DFT results

r2SCAN+rVV10 gives ruthenium replacing germanium (next to 3 Co and 6 Ti) in TiCoGe (space group P31m, No. 157) (substituted fraction x = 1/9) a near-Fermi-level density of states (DOS, window half-width ≈ 0.4 eV) of 0.546 states/eV per atom, a spin polarisation near the Fermi level of 3.96 %, a total spin moment per cell of 10 μ_B and a largest atomic spin magnetic moment of 1.580 μ_B.

DFT-PBEsol gives the (10-11) surface of Co2AgSn4 (space group R-3m, No. 166) (7.1 Å slab) a workfunction of 4.35 eV.

OFR2 gives Sr2Pt4Ga3Bi (space group C222, No. 21) a near-Fermi-level density of states (DOS, window half-width ≈ 0.4 eV) of 0.445 states/eV per atom.

DFT-HSE06 predicts that cadmium replacing indium in TmPd2In (space group Fm-3m, No. 225) (x_Cd = 25%) has a near-Fermi-level density of states (DOS, window half-width ≈ 0.4 eV) of 1.067 states/eV per atom, a spin polarisation near the Fermi level of -60.60 %, a total spin moment per cell of 5.836 μ_B and a largest atomic spin magnetic moment of 1.762 μ_B.